Simulation summary

Experiment gives HfN (Fm-3m) a shear modulus of 141 GPa (isotropic average), a Young's modulus of 411 GPa (rock salt), a C11 of 679 GPa (rock salt) and a C12 of 119 GPa (rock salt). DFT (LDA) predicts that rock-salt HfN (Fm-3m) has an electronic density of states near the Fermi level (within about 0.2 eV) of 0.293 states/eV per atom, an average Fermi velocity of 11.26 10⁵ m/s, an arithmetic mean of the Voigt and Reuss shear moduli of 176.4 GPa, a Hill Young's modulus EH of 444.8 GPa, a C11 of 690.7 GPa and a C12 of 119.2 GPa.
PBE+D3(BJ) gives trigonal WSnS3Se (P3m1) (+2% biaxial strain in the (0001) plane, other dimensions held) an electronic density of states near the Fermi level (within about 0.2 eV) of 0.256 states/eV per atom and an average in-plane stress (tensile positive) of 2.806 GPa.
TPSS gives orthorhombic TaMo3C4 (Cmmm) (on the lattice of TaNb3C4) an electronic density of states near the Fermi level (within about 0.2 eV) of 0.602 states/eV per atom.
DFT-PBE gives orthorhombic TiMo (Cmmm) (-0.5% biaxial strain in the (001) plane) an electronic density of states near the Fermi level (within about 0.2 eV) of 1.235 states/eV per atom, an average Fermi velocity of 4.346 10⁵ m/s, a strain energy of 0.894 meV atom⁻¹ and an average in-plane stress (tensile positive) of -1.260 GPa.
r2SCAN+SOC predicts that cubic AgCu2In (F-43m) (at 6 GPa) has an electronic density of states near the Fermi level (within about 0.2 eV) of 0.248 states/eV per atom and an average Fermi velocity of 13.55 10⁵ m/s.
DFT (r2SCAN) gives a freestanding sheet of ZrCl (+0.8% biaxial strain in its plane) (remark: doubtful) an electronic density of states near the Fermi level (within about 0.2 eV) of 0.179 states/eV per atom.
DFT (r2SCAN) gives Hf2Zr3CN4 (R-3m) (-0.5% biaxial strain in the (0001) plane) an electronic density of states near the Fermi level (within about 0.2 eV) of 0.310 states/eV per atom, a strain energy of 0.982 meV atom⁻¹ and an average in-plane stress (tensile positive) of -2.443 GPa.
SCAN gives hexagonal GeSe (P63/mmc) an electronic density of states near the Fermi level (within about 0.2 eV) of 0.132 states/eV per atom.